First-principles data

Si0.5Ge0.5(100)-(2×1), with one H on each dimer atom, etch step (*Ge)(*Si)GeF2 + HF(g) + H2O(g) → (*Ge)GeF3 + *SiH + H2O(g) (HF breaking the Ge-Si back bond, with H2O as the proton's relay; once the site has reacted with 1 HF), at the Ge that starts bonded to F at 1.75, F at 1.77, Si at 2.39 and Ge at 2.43 Å, whose 2.39 Å bond breaks, 1.22 nm² cell by HSE06-D3(BJ)//r²SCAN+rVV10 with a ωB97M-V cluster correction (remark: not checked against measurements; one random arrangement of the alloy) => total adsorption energy of the two co-adsorbed reactants (negative for exothermic adsorption) -0.91 eV, reaction energy from separated reactants to separated products -0.27 eV, final-state energy relative to the separated reactants (products still adsorbed) -0.48 eV, E_des of the gaseous product 0.21 eV